Simulation summary

We ran r²SCAN+rVV10 on ordered Ba0.8Sr0.2Te (I4/mmm, no. 139) (remark: without LO-TO splitting) and found that its highest phonon wavenumber at q = 0 (without LO–TO splitting) is 134 1/cm.